HSE06 on r2SCAN geometries predicts that an In atom (bonded to 5 O; to 6 O without the defect; 3.03 Å from the defect) at an O vacancy holding one H (charge -1; as H on metal; the missing O was bonded to 3 In and 1 Zn; nearest metals Zn at 1.5 Å, Zn at 1.7 Å, Zn at 1.8 Å, Zn at 2.4 Å and Zn at 3.2 Å) in amorphous InGaZnO4 (remark: such values missed their lab check, which had only other elements; a learned potential made the glass; metals trap two of the electrons, and in HSE06 such forms are almost never as stable as charge +1; includes a lasting rearrangement of the glass) has a quadrupole coupling C_Q of ¹¹⁵In of -267 MHz.